Within HISS, osmium substituting for magnesium (OsMg) in periclase (MgO) (net spin moment: 2 μB for charge +2, 1 μB for charge +1) (remark: such values missed their lab check) is found to have a vertical emission energy if radiative (electron capture at charge +2) of 3.51 eV, a vertical photoionization energy (electron release from charge +1) of 6.01 eV, a vertical emission energy if radiative (hole capture at charge +1) of 1.80 eV and a vertical photoionization energy (hole release from charge +2) of 4.30 eV.
In on Ga's site next to Sn on Ga's site in wurtzite GaN (P63mc) (charge +1, atom: N with 2 Ga at 1.94 to 1.95 Å, 1 Sn at 2.04 Å and 1 In at 2.13 Å, 2.0 Å from the defect) was studied in PBEsol ΔSCF on r2SCAN geometries (remark: such values missed their lab check), where its core-level N 1s binding-energy shift (relative to the perfect crystal) equals 0.55 eV.
Within r2SCAN+rVV10 on r2SCAN geometries, an extra Ca atom in amorphous La2Si2O7 (Fermi level at mid-gap) (remark: not checked against measurements; a learned potential made the glass) is found to have a most stable charge state of 2 e.
Within r2SCAN molecular dynamics, the recoil ejection of HfCl from the surface of initially bare amorphous HfO2, then modified (O replaced by 2 Cl: 2.5 per nm²) (kick along the outward normal to the group HfCl as a whole with ligands that it shared with its neighbours, which has 3 Hf-O, 3 Hf-Cl and 1 Cl-Hf bonds to the surface and whose Hf lies 3.63 Å below the highest atom, 1.19 nm² cell at 0 K, one trajectory after a recoil of 19.79 eV, the departing fragment being the kicked atoms with any ligands that hung on them, less any that have broken away) (remark: may be off, as the trajectory didn't conserve energy well; a learned potential made the glass) is found to have a force pulling the departing fragment back (at 13.94 fs) of 7.40 eV/Å, a force pulling the departing fragment back (at 25.82 fs) of 7.67 eV/Å, a force pulling the departing fragment back (at 40.99 fs) of 5.75 eV/Å, a force pulling the departing fragment back (at 58.67 fs) of 4.08 eV/Å, a force pulling the departing fragment back (at 79.24 fs) of 3.68 eV/Å and a force pulling the departing fragment back (at 103.26 fs) of 2.97 eV/Å.
A C atom (in C6H7N; bonded to H and 2 C; one of 5 alike) of reacted aniline (bonded to the surface, from which H2S came loose) on zinc-blende ZnS(110), with one H2S for each top Zn, a third of them split into SH and H (coverage 0.82 per nm²) was studied in HSE06 ΔSCF on r2SCAN+rVV10 geometries (remark: not checked against measurements; the surface is metastable, as it has a lower form; other products may be lower), where its core-level C 1s binding-energy shift (relative to C bonded to H and 2 C in gaseous aniline, a mean over 5 such atoms) equals -0.50 eV.
the second transition state in the aqueous cleavage of the Si-O bond of Si(OH)3-OH by water (4 further explicit waters, in pure water, associative path; at this point: 2 H transfers) was studied in ωB97M-V/SMD//B3LYP-D4, where its Si-O Wiberg bond order (bond to the leaving group) equals 0.51, its intrinsic atomic orbital charge on the central Si equals 1.87 e and its intrinsic atomic orbital charge on the leaving O equals -0.86 e.
the reaction Rh(acac)(cod)* → Rh(CH3C(O)CHC(CH2)O)(cod)* + H* on Rh(211) precovered with 5.6 CH3 per nm² (1.78 nm² cell, acac: acetylacetonate, cod: 1,5-cyclooctadiene) was studied in rev-vdW-DF2 (remark: this method missed its lab check on clean surfaces' barriers), where its activation barrier from the adsorbed reactant equals 0.96 eV and its energy of the transition state relative to the gas-phase reactant equals -0.01 eV.
The band of the Si-H stretch of SiH bonded to three Ge (one mode per cell) at the reacting site before the step Si-H* + Hf(NEtMe)4 → Si-Hf(NEtMe)3* + HNEtMe on Si0.5Ge0.5(100)-(2×1), with one H on each dimer atom (1.2 nm² cell) was studied in r2SCAN+rVV10 (remark: one random arrangement of the alloy), where its harmonic wavenumber equals 2160 cm-1, its anharmonic wavenumber (Morse estimate) equals 2078 cm-1 and its harmonic wavenumber with D in place of H equals 1554 cm-1.
Within rev-vdW-DF2, an ordered monolayer of the thiol C6H5F9S (R-SH → RS* + ½ H2, R = 1H,1H,2H,2H-perfluorohexyl) on bare Ir(111) (3.14 molecules per nm², 2 per cell) (remark: this kind of calculation missed its lab check; such tilts were far too large) is found to have a mean tilt of the tails from the surface normal of 44.5 degrees.
A gain peak (mostly the antisymmetric C-H stretch of CH3 bonded to Hf) in the infrared difference spectrum (after less before, reacting groups only, field normal to the surface, 20 cm-1 line width) of the step O-H* + HfCp2Me2 → O-Hf(C5H5)2Me* + CH4 on hydroxylated α-cristobalite SiO₂(101) (single silanols, 4.9 OH/nm²) (A_cell = 1.6 nm²) was studied in r2SCAN+rVV10 (remark: such values missed their lab check in r2SCAN+rVV10; the product may have lower forms), where its harmonic wavenumber equals 3077 cm-1.
Within HSE06 on r2SCAN+rVV10 geometries, the tetragonal (P42/nmc) phase of HfO₂ doped with Sc on 6.25% of cation sites, with 1.56% of the O sites vacant for charge compensation (epitaxially strained to the (111) plane of the polar phase at +2% biaxial strain, in its own lowest-energy orientation, single Hf₃₀Sc₂O₆₃ SQS) (remark: the same calculation in r2SCAN+rVV10 missed its lab check; the tetragonal cell is distorted, and is tetragonal only on average) is found to have an energy relative to the polar Pca21 film of 27.6 meV per formula unit.
the reaction Al(CH3)2Cl* → Al(CH3)2* + Cl* on Al/Ir-terminated IrAl(110) precovered with 7.8 CH3 per nm² (1.02 nm² cell) was studied in optB88-vdW//rev-vdW-DF2 (remark: the same calculation in rev-vdW-DF2 missed its lab check on clean surfaces' barriers; the surface itself rearranges; the layer rearranges into a higher form than its reference, and a lower one may exist), where its activation barrier from the adsorbed reactant equals 2.46 eV and its energy of the transition state relative to the gas-phase reactant equals 1.77 eV.